Simulation summary

Formula, Case, Theory, Remark, Result
"hydroxylated monoclinic HfO2(-111), with 2.3 terminal OH and 2.3 bridging OH per nm²", "surface O atom (bonded to 2 H and Hf; donating an H bond to Cl; 0.2 Å above the adsorbate-free surface's top heavy atom) beside reacted Si2Cl6 (split into Cl5Si2 (on Hf and O) and Cl (on Hf)), coverage 0.76 per nm²", PBEsol ΔSCF on r2SCAN+rVV10 geometries, "its lab check passed, but had no case like this; other products may be lower", O 1s XPS binding energy referred to the vacuum level of the surface before adsorption and calibrated to a single measured peak 538.97 eV; oxygen 1s core-electron binding energy shift (ΔCEBE) from the same level in the substrate 3.63 eV
gaseous methanesulfonic acid (MeSO3H), "O atom (bonded to S; one of 2 alike), free molecule", PBEsol ΔSCF on r2SCAN+rVV10 geometries, -, "O 1s core ionization energy (vacuum-level reference, calibrated using one measured peak) 538.47 eV; ΔBE(O 1s) vs. gas-phase H₂O (reference O bonded to 2 H) -1.43 eV"
amorphous Al2O3 with 7.2 OH per nm², "surface O atom (bonded to 3 Al, and to Zr of the adsorbate; 1.8 Å below the adsorbate-free surface's top heavy atom) beside intact adsorbed ZrCl4, coverage 0.90 per nm²", PBEsol ΔSCF on r2SCAN+rVV10 geometries, "its lab check passed, but had no case like this; one small patch, and a learned potential made the glass; the surface is metastable, as it has a lower form; a bond of the surface opens", O 1s XPS binding energy referred to the vacuum level of the surface before adsorption and calibrated to a single measured peak 535.99 eV; oxygen 1s core-electron binding energy shift (ΔCEBE) from the same level in the substrate -0.06 eV
Si2N2O on Si(001), mean line of the regular O atoms inside the amorphous Si2N2O in a stack, r2SCAN ΔSCF on HSE06 geometries, one small model of the interface, "O 1s binding energy relative to the Si valence band maximum, calibrated to one experimental peak 531.83 eV"
amorphous InGa₃Zn₂O₈ with an amorphous HfO₂ overlayer, mean line of the regular O atoms inside the amorphous InGa3Zn2O8 in a stack, PBEsol ΔSCF on HSE06 geometries, one small model of the interface, O 1s core level to amorphous InGa₃Zn₂O₈ VBM energy separation (calibrated to one measured peak) 529.15 eV
amorphous InGaZnO4 with 6.9 OH per nm², "O atom (in H3OSi; bonded to H and Si; accepting an H bond from O, donating an H bond to O) of the adsorbed product of the step O-SiH3* + H2O → O-SiH2(OH)* + H2 (earlier: SiH3(NiPr2) binds at O-H and loses NiPr2 as HNiPr2), coverage 0.86 per nm²", PBEsol ΔSCF on r2SCAN+rVV10 geometries, "its lab check passed, but had no case like this; one small patch, and a learned potential made the glass; the surface is metastable, as it has a lower form; the product may have lower forms", O 1s XPS binding energy referred to the vacuum level of the surface before adsorption and calibrated to a single measured peak 536.50 eV; oxygen 1s core-electron binding energy shift (ΔCEBE) from the same level in the substrate 1.86 eV
"hydroxylated monoclinic ZrO2(-111), with 4.5 bridging OH per nm²", "surface O atom (bonded to 3 Zr, and to Hf of the adsorbate; 1.2 Å below the adsorbate-free surface's top heavy atom) beside the adsorbed product of the step O-HfCl3* + H2O → O-HfCl2(OH)* + HCl (earlier: HfCl4 binds at O-H and loses Cl as HCl), coverage 0.75 per nm²", HSE06 ΔSCF on r2SCAN+rVV10 geometries, "its lab check passed, but had no case like this; the product may have lower forms", O 1s XPS binding energy referred to the vacuum level of the surface before adsorption and calibrated to a single measured peak 534.50 eV; oxygen 1s core-electron binding energy shift (ΔCEBE) from the same level in the substrate -0.13 eV
bare NiAl(110), "O atom (bonded to Mo, and to Al of the surface) of intact adsorbed MoOCl4, coverage 1.08 per nm²", PBEsol ΔSCF on r2SCAN+rVV10 geometries, "its lab check passed, but had no case like this; may be in another magnetic state; at best metastable, as a reacted form is lower", O 1s core-level binding energy relative to E_F (calibrated against one experimental peak) 530.10 eV